Computed values

Compound; Symmetry; Case; Method; Remark; Result
3C-SiC(001)-2×1 with the rest of the surface covered by H; -; "reaction BH2* → BH* + H* (decomposition of an adsorbed fragment; the group's H moves to a surface Si atom that is bonded to its site) at the two atoms of one dimer (Si-BH2 and bare Si), 1.52 nm² simulation cell"; rev-vdW-DF2//r²SCAN+rVV10; "r2SCAN+rVV10 missed its lab check on barriers; other bonds change too; the surface rearranged as it relaxed"; "energy barrier 0.82 eV; reverse barrier height Eb,rev 0.99 eV"
amorphous gallium-zinc oxide (2:1 Ga:Zn); -; Zn atom (bonded to 4 O at 1.90 to 2.14 Å), pristine structure from quench run 5; HSE06 on r²SCAN geometries; "such values missed their lab check; a learned potential made the glass"; nuclear quadrupole coupling constant C_Q of ⁶⁷Zn 29.6 MHz
TaB2 (tantalum diboride); P6/mmm; F interstitial (F_i), minimum-energy position, CN = 1 (F–B), via dissociation of HF into dissolved F and free H2; r2SCAN; "not checked against measurements; the real crystal is probably full of vacancies, unlike this ideal one"; "solution energy E_sol excluding zero-point energy 6.09 eV; ZPE-corrected solution energy 6.06 eV"
a bilayer of α-In2Se3-type Al2Se3 (fourfold side down) on α-In2Se3-type Al2Se3 (fourfold side up) in AcBbA AbBcA stacking; -; sites lettered from the bottom, anions in capitals; LDA; not checked against measurements; "interlayer sliding energy measured from the AcBbA BcCaB registry 53.55 meV per unit cell; interlayer spacing d (between the facing atomic planes) 3.878 Å"
CCHCHCHCHC(ads) → CCHCHCHCC(ads) + H(ads) on Ir(111) at a N precoverage of 3.9 nm⁻²; -; periodic surface cell of 1.03 square nanometres; rev-vdW-DF2; "this method missed its lab check on clean surfaces' barriers; the layer rearranges into a higher form than its reference, and a lower one may exist"; barrier height from the adsorbed reactant to the transition state 1.63 eV
reaction MoH2(EtCp)2* → MoH2(cyclo[C(CHCH3)CHCHCHCH])(EtCp)* + H* on Mo(110) precovered with 9.1 NH per nm²; -; periodic surface cell of 1.75 square nanometres; harmonic transition-state theory on RPBE//rev-vdW-DF2; "the layer has a lower arrangement that the search missed; the layer rearranges into a higher form than its reference, and a lower one may exist; may be too fast, as any rise to the separated fragments isn't counted"; log10 of the unblocked reaction probability per gas-surface encounter at 300 °C (no blocking by the layer) -19.3
one chromium atom adsorbed on a 1T-phase HfS2 monolayer; -; -; PBEsol; "the same calculation in r2SCAN+rVV10 missed its lab check on metal adatoms; a closer site of lower spin may have been missed"; energy change on adsorbing an isolated atom on the surface (negative if bound) -3.180 eV
RuTi; Pm-3m; substitutional Ir on the Ti site (Ir_Ti); optB86b-vdW on r²SCAN geometries; not checked against measurements; defect formation energy of dissolved Ir, chemical potentials fixed by bulk Ir and bulk Ti 2.43 eV
cubic cadmium telluride; -; Cd vacancy (V_Cd), total magnetic moment 1 μB for q = -1 and 0 μB for q = -2; HSE06; "one charge is never the lowest (negative U); from an extrapolated curve; such barriers missed their lab check, and real ones can be far lower"; "Marcus-theory energy barrier to electron capture, initial charge -1 0.84 eV; classical hole-capture energy barrier from the crossing of the configuration-coordinate curves, initial charge -2 0.11 eV; nonradiative hole capture barrier in the Marcus approximation, charge state -2 before capture 0.05 eV"
lone scandium atom on a free-standing one-layer 1T-HfSe2 membrane with two Se vacancies, one in each face and as near each other as possible; -; at the transition state for crossing the sheet; r²SCAN+rVV10; the spin state depends on the k-mesh; "Hirshfeld magnetic moment of Sc 0.39 Bohr magnetons; net magnetic moment (spin) 1 Bohr magnetons"
Mg diffusion within the Σ5 symmetric tilt grain boundary with (210) boundary plane and [001] tilt axis in fcc Cu; -; -; RPBE; "the same calculation in r2SCAN missed its lab check; may depend on the cell's width"; "change in diffusion activation energy from bulk to boundary (direction of lowest activation energy) -0.41 eV; activation energy in the easiest direction minus the bulk value, plus the segregation energy -1.01 eV"
the third transition state in the aqueous cleavage of the Si-Si bond of Si(OH)3-SiH(SiH3)2 (a cluster model of silicon) by HF; -; "3 further explicit waters, etchant at 1 mol/L, associative path; at this point: H transfer"; B3LYP-D4/C-PCM; -; "Si(central)–Si(leaving) bond length 4.279 Å; imaginary frequency (absolute value) 830 cm^-1"